DFT results

Task: estimate the PET-OMAD-S (machine-learned potential) result for Cd₂HgS₃ (P3m1, No. 156) (+2% (0001) biaxial strain).
Answer: lowest optical phonon at the zone centre (negative if imaginary) 26.33 cm⁻¹

Task: estimate the PET-MAD-S 1.6 (machine-learned potential) result for BaCu₂S₂ (I4/mmm, No. 139) (+1% [100] uniaxial strain).
Answer: lowest optical phonon at the zone centre (negative if imaginary) 72.15 cm⁻¹